DFT results

Calculations on monoclinic LaBS3 (space group No. 11) (temperature: 300 K) with r2SCAN yield a lattice thermal conductivity (κl) along [100] of 0.87 W/(m·K), a κL,b of 1.4 W/(m·K) and a lattice part of the thermal conductivity along c of 0.64 W/(m·K).
Calculations on Ba6SeS5 (space group C2/m) (at 300 K) with r2SCAN+rVV10 yield a cubic-to-harmonic force ratio in percent at classical thermal displacements of 19 and a Γ_4ph as a percentage of Γ_total for heat-carrying phonons of 7.
Calculations on cubic BiAgCaSr (space group No. 216) (temperature: 300 K) with r2SCAN+rVV10 yield a frequency at 50% cumulative lattice thermal conductivity for 100 nm grains of 34 cm-1 and a frequency at 90% cumulative lattice thermal conductivity for 100 nm grains of 115 cm-1.
With r2SCAN, we obtain for monoclinic SrLiBO3 (space group No. 14) a static relative permittivity of 8.4.
Calculations on cubic K3AsS3 (potassium thioarsenite) (space group No. 198) with r2SCAN and r2SCAN+rVV10 yield a maximum polar-mode LO frequency ωLO of 367 cm-1.
Calculations on electrons in the conduction band of trigonal ScLaTeO6 (space group No. 163) with r2SCAN with spin–orbit coupling yield a Seebeck coefficient S at T = 600 K and doping concentration 1e+18 cm⁻³ of -700 μV/K, a Seebeck coefficient S at T = 600 K and doping concentration 1e+19 cm⁻³ of -503 μV/K, a Seebeck coefficient S at T = 600 K and doping concentration 1e+20 cm⁻³ of -314 μV/K and a Seebeck coefficient S at T = 600 K and doping concentration 1e+21 cm⁻³ of -160 μV/K.
With r2SCAN, we obtain for orthorhombic Al2CaSe2S2 (space group No. 66) a percent change in lattice parameter a per 1% change in volume of 0.16, an axial strain εb (%) at a volume strain of 1% of 0.42 and a Δc/c0 in percent at a ΔV/V0 of 1% of 0.42.
Calculations on EuIrSn2 (space group Cmcm) with PBEsol yield a ρa(300 K) of 18 μΩ cm, a resistivity ρb at T = 300 K of 71 μΩ cm and a resistivity parallel to c at 300 K of 46 μΩ cm.
Calculations on mobile holes (h⁺) in rhombohedral HgMgSeS (space group No. 160) with r2SCAN with spin–orbit coupling (remark: The undoped crystal's own electrons and holes change the coefficient by 10 μV/K or more up to 10¹⁸ per cm³ at 900 K, and the second set's often at heavier doping and lower temperature too. Those values hang on the gap, and on giving electrons and holes the same relaxation time. r2SCAN usually makes a gap too narrow. HSE06 gives these bands a gap of 1.12 eV) yield a Seebeck coefficient S at T = 600 K and doping concentration 1e+18 cm⁻³ of 590 μV/K, a Seebeck coefficient S at T = 600 K and doping concentration 1e+19 cm⁻³ of 397 μV/K, a Seebeck coefficient S at T = 600 K and doping concentration 1e+20 cm⁻³ of 218 μV/K and a Seebeck coefficient S at T = 600 K and doping concentration 1e+21 cm⁻³ of 91 μV/K.
With r2SCAN+rVV10 and r2SCAN, we obtain for orthorhombic GaYBa2Te5 (space group No. 36) (remark: signs depend on the cell's orientation) a piezoelectric modulus e15 of 0.07 C/m², a piezoelectric modulus e24 of 0.02 C/m², a piezoelectric modulus e31 of 0.09 C/m², a piezoelectric modulus e32 of 0.31 C/m² and a piezoelectric modulus e33 of -0.14 C/m².
Calculations on gamma-disodium molybdate with r2SCAN yield an avg. on-site spring constant k of Na of 44 N/m, an avg. on-site spring constant k of Mo of 995 N/m and an avg. on-site spring constant k of O of 254 N/m.
With r2SCAN and HSE06, we obtain for monoclinic Ru2CuSr6O12 (space group No. 12) a maximum polar-mode LO frequency ωLO of 778 cm-1.